{"formula": "Sc-Pd-Sn compound ScPd₈Sn₂", "sg": "No. 71", "case": "Mössbauer hyperfine parameters of 119Sn", "xc": "r²SCAN", "chemical isomer shift of tin relative to SnO₂ or CaSnO₃ [mm/s]": 1.58, "nuclear quadrupole splitting of Sn [mm/s]": 0.41, "electric field gradient Vzz at Sn [×10²¹ V/m²]": 4.30, "(Vxx − Vyy)/Vzz at the Sn site": 0.99}
{"formula": "Na2SnTeO6", "sg": "P21/c", "case": "119Sn Mössbauer spectrum", "xc": "r²SCAN", "chemical isomer shift of tin relative to SnO₂ or CaSnO₃ [mm/s]": -0.02, "nuclear quadrupole splitting of Sn [mm/s]": 0.14, "electric field gradient Vzz at Sn [×10²¹ V/m²]": -1.43, "(Vxx − Vyy)/Vzz at the Sn site": 0.97}
{"formula": "V5Sn", "sg": "Cmmm", "case": "119Sn Mössbauer spectrum", "xc": "r²SCAN", "chemical isomer shift of tin relative to SnO₂ or CaSnO₃ [mm/s]": 1.47, "nuclear quadrupole splitting of Sn [mm/s]": -0.87, "electric field gradient Vzz at Sn [×10²¹ V/m²]": 9.55, "(Vxx − Vyy)/Vzz at the Sn site": 0.79}
{"formula": "Ag2SnBi", "sg": "P4/mmm", "case": "119Sn Mössbauer spectrum", "xc": "r²SCAN", "chemical isomer shift of tin relative to SnO₂ or CaSnO₃ [mm/s]": 2.81, "nuclear quadrupole splitting of Sn [mm/s]": 0.16, "electric field gradient Vzz at Sn [×10²¹ V/m²]": -1.87, "(Vxx − Vyy)/Vzz at the Sn site": 0.00}
{"formula": "Rb₃Np₃SnS₈ (rubidium neptunium tin sulfide)", "sg": "No. 166", "case": "Mössbauer hyperfine parameters of 119Sn", "xc": "r²SCAN+rVV10", "chemical isomer shift of tin relative to SnO₂ or CaSnO₃ [mm/s]": 2.56, "nuclear quadrupole splitting of Sn [mm/s]": -0.10, "electric field gradient Vzz at Sn [×10²¹ V/m²]": 1.15, "(Vxx − Vyy)/Vzz at the Sn site": 0.75}
{"formula": "Cu-Sn compound CuSn", "sg": "No. 62", "case": "Mössbauer hyperfine parameters of 119Sn", "xc": "r²SCAN", "chemical isomer shift of tin relative to SnO₂ or CaSnO₃ [mm/s]": 2.30, "nuclear quadrupole splitting of Sn [mm/s]": 0.73, "electric field gradient Vzz at Sn [×10²¹ V/m²]": -8.82, "(Vxx − Vyy)/Vzz at the Sn site": 0.12}
{"formula": "Au-Al-Sn compound Au₂AlSn", "sg": "No. 11", "case": "Mössbauer hyperfine parameters of 119Sn", "xc": "r²SCAN", "chemical isomer shift of tin relative to SnO₂ or CaSnO₃ [mm/s]": 2.61, "nuclear quadrupole splitting of Sn [mm/s]": -0.25, "electric field gradient Vzz at Sn [×10²¹ V/m²]": 2.73, "(Vxx − Vyy)/Vzz at the Sn site": 0.82}
{"formula": "AgSnSbS₄", "sg": "No. 74", "case": "Mössbauer hyperfine parameters of 119Sn", "xc": "r²SCAN", "chemical isomer shift of tin relative to SnO₂ or CaSnO₃ [mm/s]": 1.20, "nuclear quadrupole splitting of Sn [mm/s]": 0.48, "electric field gradient Vzz at Sn [×10²¹ V/m²]": -5.66, "(Vxx − Vyy)/Vzz at the Sn site": 0.36}
{"formula": "BaAg₂SnSb₂ (barium silver tin antimonide)", "sg": "No. 164", "case": "Mössbauer hyperfine parameters of 119Sn", "xc": "r²SCAN+rVV10", "chemical isomer shift of tin relative to SnO₂ or CaSnO₃ [mm/s]": 3.46, "nuclear quadrupole splitting of Sn [mm/s]": 0.25, "electric field gradient Vzz at Sn [×10²¹ V/m²]": -3.04, "(Vxx − Vyy)/Vzz at the Sn site": 0.00}
{"formula": "Sr-Cu-Sn compound SrCu₄Sn₂", "sg": "No. 140", "case": "Mössbauer hyperfine parameters of 119Sn", "xc": "r²SCAN", "chemical isomer shift of tin relative to SnO₂ or CaSnO₃ [mm/s]": 1.60, "nuclear quadrupole splitting of Sn [mm/s]": 0.67, "electric field gradient Vzz at Sn [×10²¹ V/m²]": -8.11, "(Vxx − Vyy)/Vzz at the Sn site": 0.05}
{"formula": "Mg-Pd-Sn compound Mg₈PdSn₂", "sg": "No. 71", "case": "Mössbauer hyperfine parameters of 119Sn", "xc": "r²SCAN", "chemical isomer shift of tin relative to SnO₂ or CaSnO₃ [mm/s]": 1.99, "nuclear quadrupole splitting of Sn [mm/s]": -0.16, "electric field gradient Vzz at Sn [×10²¹ V/m²]": 1.75, "(Vxx − Vyy)/Vzz at the Sn site": 0.88}
{"formula": "Ca2SnAs2", "sg": "P4/mbm", "case": "119Sn Mössbauer spectrum", "xc": "r²SCAN+rVV10", "chemical isomer shift of tin relative to SnO₂ or CaSnO₃ [mm/s]": 2.40, "nuclear quadrupole splitting of Sn [mm/s]": 0.70, "electric field gradient Vzz at Sn [×10²¹ V/m²]": -8.40, "(Vxx − Vyy)/Vzz at the Sn site": 0.00}
{"formula": "Rb₂SnF₈ (rubidium tin fluoride)", "sg": "No. 12", "case": "Mössbauer hyperfine parameters of 119Sn", "xc": "r²SCAN", "chemical isomer shift of tin relative to SnO₂ or CaSnO₃ [mm/s]": -0.24, "nuclear quadrupole splitting of Sn [mm/s]": -0.27, "electric field gradient Vzz at Sn [×10²¹ V/m²]": 3.17, "(Vxx − Vyy)/Vzz at the Sn site": 0.23}
{"formula": "Ni-Pt-Sn compound Ni₂Pt₆Sn", "sg": "No. 12", "case": "Mössbauer hyperfine parameters of 119Sn", "xc": "r²SCAN", "chemical isomer shift of tin relative to SnO₂ or CaSnO₃ [mm/s]": 1.15, "nuclear quadrupole splitting of Sn [mm/s]": 0.64, "electric field gradient Vzz at Sn [×10²¹ V/m²]": -7.69, "(Vxx − Vyy)/Vzz at the Sn site": 0.11}
{"formula": "Sr-Au-Sn compound Sr₂Au₃Sn", "sg": "No. 44", "case": "Mössbauer hyperfine parameters of 119Sn", "xc": "r²SCAN", "chemical isomer shift of tin relative to SnO₂ or CaSnO₃ [mm/s]": 2.01, "nuclear quadrupole splitting of Sn [mm/s]": -0.42, "electric field gradient Vzz at Sn [×10²¹ V/m²]": 5.06, "(Vxx − Vyy)/Vzz at the Sn site": 0.00}
{"formula": "Co-Ga-Sn compound Co₂Ga₂Sn", "sg": "No. 164", "case": "Mössbauer hyperfine parameters of 119Sn", "xc": "r²SCAN", "chemical isomer shift of tin relative to SnO₂ or CaSnO₃ [mm/s]": 1.56, "nuclear quadrupole splitting of Sn [mm/s]": -2.21, "electric field gradient Vzz at Sn [×10²¹ V/m²]": 26.6, "(Vxx − Vyy)/Vzz at the Sn site": 0.03}